DFT results

We ran r²SCAN+rVV10 on a surface Mo atom (bonded to 10 Mo, and to N of the adsorbate; 0.1 Å above the adsorbate-free surface's top heavy atom) beside intact adsorbed SiH3(NEt2) on bare Mo(110) (coverage 0.89 per nm²) (remark: at best metastable, as a reacted form is lower) and found that its minimum Mo–Mo bond length is 2.68 Å, its longest Mo-Mo bond distance is 3.21 Å and its Mo–N bond length to the adsorbate is 2.33 Å.